Simulation summary

crystal, case, method, remark, result
"(NH₂ + H)/AlN(101̄0) at full coverage (one NH₂ atop each surface Al, one H atop each surface N)", "band of the Hf-N stretch of NH bonded to Al and Hf (one mode per cell) at the reacting site after the step N-H* + N-Hf(NH2)3* → (N)2Hf(NH2)2* + NH3 (earlier: HfCl4 binds at N-H and loses Cl as HCl, then NH3 replaces the grafted group's Cl with NH2, releasing HCl (three times)), cell area 0.9 nm²", rev-vdW-DF2, "not checked against measurements; the product may have lower forms; less sure, as it couples to atoms that were held", out-of-plane IR intensity per cell 16 km/mol
the third transition state in the aqueous cleavage of the B-O bond of B(OH)2-OSi(OH)3 (a cluster model of borosilicate glass) by water, "2 further explicit waters, in pure water, associative path; at this point: H transfer", ωB97M-V/SMD//B3LYP-D4, -, WBI of the B–O bond to the leaving group 0.57; IAO partial charge of the central B 0.89 e; IAO partial charge of the leaving oxygen atom -0.84 e
interstitial O near the interface of SiO2 on the polar faces of 4H-SiC, "2.0 Å into the amorphous SiO2 from interface 2, the C face, (000-1), of 4H-SiC against SiO2, bonded to 1 O + 1 Si at charge 0, bonded to 2 Si at charge -2", HISS, one site in one model; its rebonding leaves an atom further out short of a bond; its depth differs with its charge; the same calculation in HSE06 missed its lab check, thermodynamic transition level ε(0/-1) relative to the 4H-SiC valence band maximum 1.32 eV
the reaction HCHO* → CH2* + O* on Rh(111) precovered with 1.3 hfac per nm², "1.57 nm² cell, hfac: hexafluoroacetylacetonate", r2SCAN+rVV10//rev-vdW-DF2, the same calculation in rev-vdW-DF2 missed its lab check on clean surfaces' barriers; the slab's lower magnetic state isn't used, "reaction barrier measured from the adsorbed reactant 1.15 eV; Ea of the reverse step, with the products adsorbed apart as the reference 1.46 eV"
"initially bare Si(100), with buckled dimers (p(2×2)), after adsorbing 6.8 N per nm²", 1.18 nm² cell, r2SCAN+rVV10, "a rebuilt layer, which a real surface needn't reach", "average Bader charge, before surface modification, on surface Si atoms that receive 2 added N 0.08 e; q_Si from Bader analysis, averaged over surface Si with 2 bonded added N, after modification 1.55 e; average initial length of the Si–Si back bonds left unbroken by the modification, for surface Si atoms that bond to 2 added N 2.359 Å; final mean length of surviving Si–Si back bonds at surface Si coordinated by 2 added N 2.349 Å"
polar orthorhombic (Pca21) HfO2 with Sr on 6.25% of the cation sites and Nb on 12.5% of the cation sites, "stress-free, one quasi-random Hf26Nb4Sr2O64 cell", r2SCAN+rVV10, not checked against measurements, unit-cell edge length a 5.249 Å; lattice parameter b 5.033 Å; lattice constant c 5.089 Å
"alpha-cristobalite SiO₂ (101) surface, single silanol coverage 4.9 /nm²", "reaction O-V(NMe2)3* + H2O + H2O → O-V(NMe2)2(OH)* + HNMe2 + H2O (co-reactant's ligand exchange; following O-H* + V(NMe2)4 → O-V(NMe2)3* + HNMe2; the grafted V is bonded to one O of the surface), 1.63 nm² surface cell", transition-state theory on rev-vdW-DF2//r2SCAN+rVV10, r2SCAN+rVV10 missed its lab check on barriers; the products lie above the transition state; the reference surface isn't in its lowest form; the reference surface relaxed to a lower form, "log10 k (s⁻¹) for barrier crossing from the adsorbed state, 100 °C 6.5; log10 k (s⁻¹) for barrier crossing from the adsorbed state, 200 °C 7.1; log10 k (s⁻¹) for barrier crossing from the adsorbed state, 300 °C 7.5; log10 k (s⁻¹) for barrier crossing from the adsorbed state, 400 °C 7.8"
reaction Mo(cyclo[CCHCHCHCH])(Cp)* → Mo(Cp)* + cyclo[CCHCHCHCH]* on Si-terminated Mo5Si3(110), -, harmonic transition-state theory on r2SCAN+rVV10//rev-vdW-DF2, the same calculation in rev-vdW-DF2 missed its lab check on barriers, lg(k_fwd/s⁻¹) at 200 °C 2.9; lg(k_fwd/s⁻¹) at 300 °C 4.7; lg(k_fwd/s⁻¹) at 400 °C 5.9; log10 of the backward rate constant in site⁻¹ s⁻¹ at 300 °C and unit coverages 3.0
isolated Fe atom adsorbed at the B-type ledge of Pd(111) (triangular microfacet geometry), -, r2SCAN+rVV10, "this method missed its lab check on barriers; the adatom is metastable, as it's lower once it enters or rearranges the surface; the slab's magnetism may be an artefact", "upper-terrace diffusion barrier (hopping) 0.130 eV; hop barrier for an adatom attached at the step's foot, moving along the step 0.426 eV; downhill hopping barrier across the step, from the upper edge 0.822 eV; ΔEES for the hopping mechanism, ETS(descent) − ETS(terrace) 0.753 eV; step-descent barrier by exchange, from the upper step edge 0.078 eV; Ehrlich–Schwoebel barrier for exchange (step-descent saddle energy minus terrace saddle energy) 0.009 eV"
bromine-passivated Ge(100)-2×1 surface with one bromine atom on each dimer atom, "etch step (*Ge)2(*GeBr)GeBr + H2O(g) → (*Ge)2(*GeBr)Ge(OH) + HBr(g) (H2O replacing Br), 1.28 nm² surface cell", r2SCAN+rVV10, this method missed its lab check on barriers, "Ea (from the adsorbed state) 1.15 eV; transition state energy ETS referenced to the free reactants 0.64 eV; Ea,rev (from adsorbed products) 0.22 eV; max(E_later − E_earlier) over all pairs of states on the reaction pathway, desorption included 1.21 eV"
amorphous W₅₀Si₂₀N₃₀ with one W atom replaced by Ta, averaged over sites, r2SCAN, not checked against measurements; a learned potential made the glass; some hops don't start from their lowest state; sites were chosen for an easy hop of the host's atom, binding energy to a neighboring W vacancy (positive = attractive) 0.11 eV; barrier to jump into a neighbouring W vacancy 1.07 eV; activation energy of the vacancy hop relative to that of W itself (difference in barriers minus vacancy binding) -0.26 eV
amorphous In-Ga-Zn-O (In:Ga:Zn = 2:1:2), "Zn atom (bonded to 5 O; 3.19 Å from the defect) at interstitial H (charge -1; as a hydroxyl; nearest metals Zn at 2.5 Å, In at 2.8 Å, In at 3.0 Å, In at 3.1 Å and Zn at 3.2 Å)", HSE06 on r2SCAN geometries, "such values missed their lab check; a learned potential made the glass; metals trap two of the electrons, and in HSE06 such forms are almost never as stable as charge +1", ⁶⁷Zn quadrupolar coupling constant C_Q 22.0 MHz